Simulation summary

compound	space group	case	theory	remark	result
Ni2In3	P-3m1	-0.8% uniaxial strain along [11-20]	GGA-PBEsol	-	lowest optical phonon at the zone centre (negative if imaginary) 111.2 cm⁻¹
NbW2Mo9	Immm, #71	-0.75% biaxial strain in the (010) plane	AM05	-	density of states within about 0.4 eV of the Fermi level 0.576 states/eV per atom
VNi2Al3	P4/mmm, #123	-	HSE	-	density of states within about 0.2 eV of the Fermi level 0.304 states/eV per atom
MgN6	Fddd, #70	-	HSE	doubtful: it relaxed to a cell whose proportions differ from the given one's by over 8%	calculated band gap 5.66 eV
TaWSi2C4	P3m1, #156	-	GGA-PBEsol	-	density of states within about 0.2 eV of the Fermi level 0.408 states/eV per atom; shear modulus (Hill average) 89.32 GPa; Young's modulus (Hill average) 236.6 GPa; elastic constant C11 373.4 GPa; elastic constant C12 125.6 GPa; elastic constant C13 145.5 GPa
BaIr2BP	I4mm, #107	-	HISS	-	calculated band gap 0.00 eV
TiCo2Ge	Fm-3m	+2% biaxial strain in the (110) plane	PET-OMat-S (machine-learned potential)	-	volume 12.7 Å³/atom
EuBi2O4I	P4/mmm, #123	-	HSE	doubtful	calculated band gap 2.13 eV
Cu2CdSiTeS3	Cm	-	HSE	-	calculated band gap 1.73 eV
ordered In0.125Ga0.875Se0.75S0.25	P3m1, #156	at 0.5 GPa	r²SCAN+D3(BJ)	-	volume 23.9 Å³/atom
ordered Ba0.5Ca0.5PdO3	Amm2, #38	-	r²SCAN	-	formation energy -1.56 eV/atom
AgIn3Sb2Te2	P-4m2, #115	-	HSE	-	calculated smallest direct gap 0.439 eV
ordered Mg0.5Hg0.5Te0.75Se0.25	Fmm2, #42	-	HSE	-	highest zone-centre vibration of the computed cell 269.0 cm⁻¹; energy of mixing from MgHgTe2 and MgHgSe2 in the P-4m2 structure 6.513 meV/atom
MoZn6	Fm-3m, #225	-	HSE	-	density of states within about 0.2 eV of the Fermi level 0.499 states/eV per atom
PbAl2S4	I422, #97	-	SG4	-	lowest optical phonon at the zone centre (negative if imaginary) 23.00 cm⁻¹; mean electronic relative permittivity 7.392; long-wavelength refractive index (mean over directions) 2.719; birefringence (extraordinary less ordinary index) -0.115
L12 TaRh3	-	-1.2% uniaxial strain along [110]	GGA-PBEsol	without LO-TO splitting	highest zone-center phonon frequency 241 cm-1